First-principles data

formula	symmetry	case	functional	remark	result	lab value
BaCF	C2/m	+3% [100]/[010] shear strain	N12	-	energy relative to the unstrained structure 1.270 meV atom⁻¹; shear stress 0.653 GPa	-
C₈H₁₈N₂Te₄	C2/m	(100) in-plane biaxial strain of -1.5%	rVV10	-	harmonic mean of the directional hole effective masses 1.008 m0; energy relative to the unstrained structure 0.055 meV atom⁻¹; mean biaxial stress (tension positive) -0.127 GPa	-
MgHfPtZn	P42/mmc	+3.6% biaxial strain in the (001) plane	HSEsol+SOC	-	V/N 17 Å^3/atom	-
Ag5In2Sn	I4/mmm	-	DFT-PBEsol	-	DOS near E_F (about ±0.2 eV) 0.307 states/eV per atom	-
In₂AsPO₆	R3m	-	MACE-MPA-0+D3(BJ) (machine-learned potential)	-	G_VRH 10.74 GPa; Young's modulus (Voigt–Reuss–Hill average) 30.83 GPa; elastic modulus C11 145.3 GPa; elastic modulus C12 103.8 GPa; elastic modulus C13 46.08 GPa; elastic modulus C33 85.94 GPa	-
CoZn6Pd	P4/mmm	at 20 GPa	DFT-PBEsol	-	V/N 12 Å^3/atom	-
Ga₃PBi₂	P4/mmm	same cell size and shape as In₃PBi₂	r2SCAN+rVV10	-	DOS near E_F (about ±0.2 eV) 0.479 states/eV per atom	-
Hf5Ir4Co	P4/mmm	-	DFT (r2SCAN)	not the ground state	formation enthalpy -0.9 eV per atom	-
Ta₂V₄FeIr	Pm	uniaxial [010] strain of +1%	optPBE-vdW	-	calculated band gap 0.0 eV	-
KInF₃	R3	-	PET-MAD-S 1.6+D3(BJ) (machine-learned potential)	-	G_VRH 8.85 GPa; Young's modulus (Voigt–Reuss–Hill average) 24.24 GPa; elastic modulus C11 59.50 GPa; elastic modulus C12 39.03 GPa; elastic modulus C13 26.05 GPa; elastic modulus C33 25.80 GPa	-
Sc₃FeSn	Pm3̄m	-	PBEsol+SOC	-	calculated band gap 0.0 eV	-
CrFe₂Si₃	Cmmm	-	DFT (r2SCAN)	without LO-TO splitting	maximum zone-center phonon frequency (no LO-TO splitting) 446 cm⁻¹	-
PdTe	Fm-3m	+0.5% biaxial strain in the (001) plane	DFT-PBEsol	-	lowest zone-center optical phonon frequency (negative if imaginary) 139.2 cm⁻¹	-
HfGa₁₂	Fm3̄m	-	rSCAN	-	optical reflectivity at a wavelength of 589 nm 65.88 %; index of refraction at 589 nm 3.732; 589 nm extinction coefficient 4.621; index of refraction at 193 nm 0.522; 193 nm extinction coefficient 2.164	-
Fe₃Al	I4/mmm	-3% biaxial strain in (001), no Poisson relaxation	OFR2	-	DOS near E_F (about ±0.2 eV) 0.882 states/eV per atom; spin polarisation in the vicinity of the Fermi level -30.95 %; maximum spin magnetic moment on a single atom 2.277 μB	unstrained Fe3Al (D03, Fm-3m): ordered moment = 1.46 μB (for Fe, Fe1 site)
Zr2Au4Zn3	C2/m	-	DFT (r2SCAN)	-	V/N 18 Å^3/atom	-
Ru6CoNi3	P4mm	-	vdW-DF-cx	-	DOS near E_F (about ±0.2 eV) 1.377 states/eV per atom; spin polarisation in the vicinity of the Fermi level -4.83 %; maximum spin magnetic moment on a single atom 0.713 μB	-
SrBi₂TiO₆	R3	external pressure of 6 GPa	DFT-PBEsol	doubtful	conduction-band effective mass 1.38 m0	-
Zr₃CoPd₂Ge₃	Amm2	-	MACE-MPA-0 (machine-learned potential)	-	bulk modulus B_0 151 GPa	-
FeCo₃Al₂	P4/mmm	uniaxial [001] strain of -0.5%	WC	doubtful	spin polarisation in the vicinity of the Fermi level 30.24 %	-
NiIrGe2	P21/c	-0.75% biaxial strain in the (001) plane	DFT-PBEsol	-	calculated band gap 0.0 eV	-
ZrPt₄S₇Se₃	P3m1	(0001) in-plane biaxial strain of +1.6%	DFT (LDA)	doubtful: the gap is so narrow that the bands may be crossed or inverted	calculated minimum direct energy gap 0.696 eV	-
Ti₅W₄Al	P4/mmm	-	DFT-PBEsol	-	V/N 16 Å^3/atom	-
Fe₃Co	Immm	(010) in-plane biaxial strain of +1.5%	MEAM (force field)	-	energy relative to the unstrained structure 5.929 meV atom⁻¹; mean biaxial stress (tension positive) 5.269 GPa	-
Al₆N₃As₂Bi	Cm	-	DFT (r2SCAN)	-	average nearest-neighbor distance at the 4-coordinate Bi site 2.786 angstrom	-
hexagonal close-packed Al	-	-	DFT (LDA)	-	bulk modulus B_0 80 GPa	Al (Fm-3m): bulk modulus = 70 GPa (approximate)
Si2N2O	Cmc21	+1.2% shear strain between [100] and [010]	hybrid DFT (HSE06)	-	conduction-band effective mass 0.46 m0	-
Pb6Cd4Se4TeS5	Pm	-4.5% uniaxial strain along [100], other dimensions held	DFT (r2SCAN)	-	calculated minimum direct energy gap 0.438 eV	-
Lu₂ZnNi₂	Immm	uniaxial [100] strain of -1.5%	HISS	-	calculated band gap 0.0 eV	-
Sc₅AuAg₄	P4/mmm	-	DFT-PBEsol	-	lowest zone-center optical phonon frequency (negative if imaginary) 46.22 cm⁻¹	-
BaSrInSbO6	F-43m	-	SevenNet-0 (machine-learned potential)	-	V/N 14 Å^3/atom	-
C₆H₁₀F₆N₂Si	P2/c	external pressure of 4 GPa	DD-r2SCANH	-	calculated band gap 7.2 eV	-